DFT results

formula & space group & method & remark & result \\
\hline
FeRbAs2O7 & #14 & r2SCAN+U & - & maximum local magnetic moment 4.04 μB; saturation magnetisation μ_0M_s 0.00 T; lowest energy among non-FM spin configurations, referenced to FM -13 meV per magnetic atom \\
CuTiRuO6 & Cmmm & r2SCANh & the magnetic order is undecided & maximum local magnetic moment 0.95 μB; saturation magnetisation μ_0M_s 0.00 T; lowest energy among non-FM spin configurations, referenced to FM -30 meV per magnetic atom \\
FeAlCrO4 & P4122 & DFT (r2SCAN) & - & maximum local magnetic moment 3.39 μB; saturation magnetisation μ_0M_s 0.00 T; lowest energy among non-FM spin configurations, referenced to FM -25 meV per magnetic atom \\
ScMo2O6 & P21 & r2SCAN+U & - & maximum local magnetic moment 1.05 μB; saturation magnetisation μ_0M_s 0.00 T \\